MACE-MPA-0+D3(BJ) (machine-learned potential) run on Cd6SeTe5 (Cm) finished: bulk modulus = 39 GPa
revPBE+D3(BJ) run on Ga2AlTl3Se5Te (Cm, no. 8) (remark: doubtful: it includes the strain energy of another functional's geometry) finished: formation energy = -0.32 eV per atom
PBE+D3(BJ) run on Sn2STe2Se (P2/m) finished: density of states within about 0.4 eV of the Fermi level = 0.348 states/eV per atom
GGA-PBE run on rock-salt HfC (Fm-3m), (001) surface, 7.0 Å film finished: surface energy = 1.76 J/m² [measured: HfC (phase not stated): mean surface energy = 2.13 J/m² (1723 K, multiphase equilibrium)]
SevenNet-l3i5 (machine-learned potential) run on InLu3Ga4O12 (R3, no. 146) finished: volume = 12.2 Å³ per atom
GGA-PBE run on tantalum heminitride (P-3m1, no. 164), (10-10) face, 5.4 Å thick finished: density of states within about 0.2 eV of the Fermi level = 0.980 states/eV per atom
LDA run on Ta2C, (10-10) film, about 8 Å thick, with V for the outermost Ta finished: density of states within about 0.2 eV of the Fermi level = 0.833 states/eV per atom, spin polarisation near the Fermi level = 14.93 %, largest spin moment on one atom = 1.181 μB
GGA-PBE run on ScYN2 (Pmmn, no. 59), neutral nitrogen vacancy (next to 4 Sc and 2 Y), 32-site supercell finished: theoretical widest gap near the Fermi level = 0.238 eV, theoretical gap between filled and empty levels = 0.000 eV